ScAlTe3 (Imm2) (superlattice, 1/1 stacking) was studied in DFT-HSE06, where its mean bond length at the Sc site for 4-fold coordination equals 2.802 Å.